{"formula": "gaseous GeH(OMe)2", "case": "name: hydridodimethoxogermanium", "xc": "G0W0@ωB97X-D3(BJ)//ωB97X-D3(BJ)", "remark": "not checked against measurements", "binding energy of occupied level 19, counted from the highest, with levels of like energy grouped [eV]": 31.0}
{"formula": "gaseous SiMe2(NHtBu)", "case": "name: (tert-butylamido)dimethylsilicon", "xc": "G0W0@ωB97X-D3(BJ)//ωB97X-D3(BJ)", "remark": "not checked against measurements", "binding energy of occupied level 19, counted from the highest, with levels of like energy grouped [eV]": 21.9, "binding energy of occupied level 20, counted from the highest, with levels of like energy grouped [eV]": 22.3, "binding energy of occupied level 21, counted from the highest, with levels of like energy grouped [eV]": 22.6, "binding energy of occupied level 22, counted from the highest, with levels of like energy grouped [eV]": 24.2, "binding energy of occupied level 23, counted from the highest, with levels of like energy grouped [eV]": 27.4}
{"formula": "gaseous SnMe2(CF3)", "case": "name: dimethyl(trifluoromethyl)tin", "xc": "G0W0@ωB97X-D3(BJ)//ωB97X-D3(BJ)", "remark": "not checked against measurements", "binding energy of occupied level 19, counted from the highest, with levels of like energy grouped [eV]": 22.9, "binding energy of occupied level 20, counted from the highest, with levels of like energy grouped [eV]": 37.3, "binding energy of occupied level 21, counted from the highest, with levels of like energy grouped [eV]": 39.8}
{"formula": "gaseous Ru(PhEt)(dmbd)", "case": "name: (2,3-dimethylbutadiene)(ethylbenzene)ruthenium", "xc": "G0W0@ωB97X-D3(BJ)//ωB97X-D3(BJ)", "remark": "not checked against measurements", "binding energy of occupied level 19, counted from the highest, with levels of like energy grouped [eV]": 15.5, "binding energy of occupied level 20, counted from the highest, with levels of like energy grouped [eV]": 15.9, "binding energy of occupied level 21, counted from the highest, with levels of like energy grouped [eV]": 17.4, "binding energy of occupied level 22, counted from the highest, with levels of like energy grouped [eV]": 19.2, "binding energy of occupied level 23, counted from the highest, with levels of like energy grouped [eV]": 19.9, "binding energy of occupied level 24, counted from the highest, with levels of like energy grouped [eV]": 20.9}
{"formula": "gaseous TiCl3(NHtBu)", "case": "name: (tert-butylamido)trichlorotitanium", "xc": "G0W0@ωB97X-D3(BJ)//ωB97X-D3(BJ)", "remark": "not checked against measurements", "binding energy of occupied level 19, counted from the highest, with levels of like energy grouped [eV]": 24.3, "binding energy of occupied level 20, counted from the highest, with levels of like energy grouped [eV]": 24.6, "binding energy of occupied level 21, counted from the highest, with levels of like energy grouped [eV]": 27.9}
{"formula": "gaseous Co(tmeda)", "case": "name: (tetramethylethylenediamine)cobalt", "xc": "G0W0@ωB97X-D3(BJ)//ωB97X-D3(BJ)", "remark": "not checked against measurements; a ground state's spin is unsure", "binding energy of occupied level 19, counted from the highest, with levels of like energy grouped [eV]": 15.5, "binding energy of occupied level 20, counted from the highest, with levels of like energy grouped [eV]": 16.0, "binding energy of occupied level 21, counted from the highest, with levels of like energy grouped [eV]": 16.1, "binding energy of occupied level 22, counted from the highest, with levels of like energy grouped [eV]": 16.5, "binding energy of occupied level 23, counted from the highest, with levels of like energy grouped [eV]": 17.2, "binding energy of occupied level 24, counted from the highest, with levels of like energy grouped [eV]": 19.4}
{"formula": "gaseous Fe(O2CH)2", "case": "name: bis(formato)iron", "xc": "G0W0@ωB97X-D3(BJ)//ωB97X-D3(BJ)", "remark": "not checked against measurements", "binding energy of occupied level 19, counted from the highest, with levels of like energy grouped [eV]": 20.8, "binding energy of occupied level 20, counted from the highest, with levels of like energy grouped [eV]": 30.9, "binding energy of occupied level 21, counted from the highest, with levels of like energy grouped [eV]": 34.0}
{"formula": "gaseous CoCp(C2H4)2", "case": "name: (cyclopentadienyl)bis(ethylene)cobalt", "xc": "G0W0@ωB97X-D3(BJ)//ωB97X-D3(BJ)", "remark": "not checked against measurements", "binding energy of occupied level 19, counted from the highest, with levels of like energy grouped [eV]": 18.0, "binding energy of occupied level 20, counted from the highest, with levels of like energy grouped [eV]": 18.8, "binding energy of occupied level 21, counted from the highest, with levels of like energy grouped [eV]": 19.2, "binding energy of occupied level 22, counted from the highest, with levels of like energy grouped [eV]": 22.6, "binding energy of occupied level 23, counted from the highest, with levels of like energy grouped [eV]": 23.5, "binding energy of occupied level 24, counted from the highest, with levels of like energy grouped [eV]": 24.0}
{"formula": "gaseous NbCl5(PMe3)", "case": "name: pentachloro(trimethylphosphine)niobium", "xc": "G0W0@ωB97X-D3(BJ)//ωB97X-D3(BJ)", "remark": "not checked against measurements", "binding energy of occupied level 19, counted from the highest, with levels of like energy grouped [eV]": 25.1}
{"formula": "gaseous Mo(EtCp)(CO)2(NO)", "case": "name: dicarbonyl(ethylcyclopentadienyl)(nitrosyl)molybdenum", "xc": "G0W0@ωB97X-D3(BJ)//ωB97X-D3(BJ)", "remark": "not checked against measurements", "binding energy of occupied level 19, counted from the highest, with levels of like energy grouped [eV]": 20.8, "binding energy of occupied level 20, counted from the highest, with levels of like energy grouped [eV]": 20.9, "binding energy of occupied level 21, counted from the highest, with levels of like energy grouped [eV]": 22.9, "binding energy of occupied level 22, counted from the highest, with levels of like energy grouped [eV]": 25.1, "binding energy of occupied level 23, counted from the highest, with levels of like energy grouped [eV]": 27.5, "binding energy of occupied level 24, counted from the highest, with levels of like energy grouped [eV]": 34.1}
{"formula": "gaseous Mo(iPr)Cl5", "case": "name: pentachloro(isopropyl)molybdenum", "xc": "G0W0@ωB97X-D3(BJ)//ωB97X-D3(BJ)", "remark": "not checked against measurements", "binding energy of occupied level 19, counted from the highest, with levels of like energy grouped [eV]": 24.0, "binding energy of occupied level 20, counted from the highest, with levels of like energy grouped [eV]": 24.8, "binding energy of occupied level 21, counted from the highest, with levels of like energy grouped [eV]": 25.3, "binding energy of occupied level 22, counted from the highest, with levels of like energy grouped [eV]": 26.3}
{"formula": "gaseous Si(OMe)2(OtBu)", "case": "name: (tert-butoxo)dimethoxosilicon", "xc": "G0W0@ωB97X-D3(BJ)//ωB97X-D3(BJ)", "remark": "not checked against measurements", "binding energy of occupied level 19, counted from the highest, with levels of like energy grouped [eV]": 22.6, "binding energy of occupied level 20, counted from the highest, with levels of like energy grouped [eV]": 25.1, "binding energy of occupied level 21, counted from the highest, with levels of like energy grouped [eV]": 30.7, "binding energy of occupied level 22, counted from the highest, with levels of like energy grouped [eV]": 31.4}
{"formula": "gaseous Ni(EtCp)", "case": "name: (ethylcyclopentadienyl)nickel", "xc": "G0W0@ωB97X-D3(BJ)//ωB97X-D3(BJ)", "remark": "not checked against measurements", "binding energy of occupied level 19, counted from the highest, with levels of like energy grouped [eV]": 12.8, "binding energy of occupied level 20, counted from the highest, with levels of like energy grouped [eV]": 12.8, "binding energy of occupied level 21, counted from the highest, with levels of like energy grouped [eV]": 13.0, "binding energy of occupied level 22, counted from the highest, with levels of like energy grouped [eV]": 13.2, "binding energy of occupied level 23, counted from the highest, with levels of like energy grouped [eV]": 13.3, "binding energy of occupied level 24, counted from the highest, with levels of like energy grouped [eV]": 13.3}
{"formula": "gaseous CoCp(CO)(OH2)", "case": "name: aqua(carbonyl)(cyclopentadienyl)cobalt", "xc": "G0W0@ωB97X-D3(BJ)//ωB97X-D3(BJ)", "remark": "not checked against measurements; a ground state's spin is unsure", "binding energy of occupied level 19, counted from the highest, with levels of like energy grouped [eV]": 15.2, "binding energy of occupied level 20, counted from the highest, with levels of like energy grouped [eV]": 15.3, "binding energy of occupied level 21, counted from the highest, with levels of like energy grouped [eV]": 15.9, "binding energy of occupied level 22, counted from the highest, with levels of like energy grouped [eV]": 17.1, "binding energy of occupied level 23, counted from the highest, with levels of like energy grouped [eV]": 17.5, "binding energy of occupied level 24, counted from the highest, with levels of like energy grouped [eV]": 18.5}
{"formula": "gaseous MoCp(CO)", "case": "name: carbonyl(cyclopentadienyl)molybdenum", "xc": "G0W0@ωB97X-D3(BJ)//ωB97X-D3(BJ)", "remark": "not checked against measurements; a ground state's spin is unsure", "binding energy of occupied level 19, counted from the highest, with levels of like energy grouped [eV]": 32.4}
{"formula": "gaseous IrCp(cod)", "case": "name: (1,5-cyclooctadiene)(cyclopentadienyl)iridium", "xc": "G0W0@ωB97X-D3(BJ)//ωB97X-D3(BJ)", "remark": "not checked against measurements", "binding energy of occupied level 19, counted from the highest, with levels of like energy grouped [eV]": 17.7, "binding energy of occupied level 20, counted from the highest, with levels of like energy grouped [eV]": 18.1, "binding energy of occupied level 21, counted from the highest, with levels of like energy grouped [eV]": 19.1, "binding energy of occupied level 22, counted from the highest, with levels of like energy grouped [eV]": 20.9, "binding energy of occupied level 23, counted from the highest, with levels of like energy grouped [eV]": 21.6, "binding energy of occupied level 24, counted from the highest, with levels of like energy grouped [eV]": 22.7}